optB88-vdW on rev-vdW-DF2 geometries gives an ordered monolayer of the amine C10H6F17N (R-NH2 → RNH2*, R = 1H,1H,2H,2H-perfluorodecyl) on clean Co(0001) (3.81 molecules per nm², 2 per cell) (remark: not checked against measurements; noisy by about 0.05 eV) a work function of the uncoated surface of 5.24 eV.

BEEF-vdW on rev-vdW-DF2 geometries gives an ordered monolayer of the thiol C10H5F17S (R-SH → RS* + ½ H2, R = 1H,1H,2H,2H-perfluorodecyl) on bare Al(111) (2.42 molecules per nm², 1 per cell) (remark: not checked against measurements) a work function of the uncoated surface of 4.27 eV.

rev-vdW-DF2 gives an ordered monolayer of the sulfonic acid C6H6O3S (R-SO3H → RSO3* + H*, R = phenyl, H* on a surface anion) on unmodified RuO2 (110) surface (5.1 molecules per nm², 2 per cell) (remark: not checked against measurements; r2SCAN+rVV10's magnetism here may be an artefact) a work function of the uncoated surface of 5.68 eV.

optB88-vdW on rev-vdW-DF2 geometries predicts that an ordered monolayer of the carboxylic acid C12H24O3 (R-COOH → RCOO* + ½ H2, R = 11-hydroxyundecyl) on clean Rh(111) (5.36 molecules per nm², 1 per cell) (remark: not checked against measurements; noisy by about 0.05 eV) has a work function of the uncoated surface of 5.47 eV.